[r²SCAN+rVV10] IrHf₄As in P4/mcc, (101) facet, d_slab = 4.2 Å: E_surf = 2.02 J/m2
[PET-OMAD-S (machine-learned potential)] TaAgRb₂S₄ in Fddd, (010) facet, d_slab = 13.5 Å: E_surf = 0.21 J/m2